DFT results

- In5PSb4 in R3m: PET-OMat-S (machine-learned potential) bulk modulus 40 GPa
- Zn4InScO7 in P63/mmc: SevenNet-l3i5 (machine-learned potential) bulk modulus 136 GPa
- YLaSi2O7 in C2: DFT (PBEsol) bulk modulus 128 GPa
- TiMoNi4 in F-43m: PET-OMat-S (machine-learned potential) bulk modulus 197 GPa
- Ti4AlN5 in R-3m: SevenNet-l3i5 (machine-learned potential) bulk modulus 284 GPa
- orthorhombic Li2NiO2: r2SCAN meta-GGA bulk modulus 109 GPa
- Cd2ZnTe3 in I-4m2: DFT (PBE) bulk modulus 38 GPa
- bulk Janus 3R-MoSSe: GFN1-xTB (tight binding) (remark: doubtful: it relaxed to a cell whose proportions differ from the given one's by over 8%) bulk modulus 50 GPa
- tantalum mononitride in P63mc: PET-OMat-S (machine-learned potential) bulk modulus 237 GPa [lab value: TaN (phase not stated): bulk modulus 288 GPa]
- Lu2CoZn4Pb4 in Pmm2: SevenNet-l3i5 (machine-learned potential) bulk modulus 60 GPa
- HgZn4S5 in R3m: PET-OMat-S (machine-learned potential) bulk modulus 64 GPa
- Pb2ZrHfO6 in P4/mmm: SevenNet-l3i5 (machine-learned potential) bulk modulus 159 GPa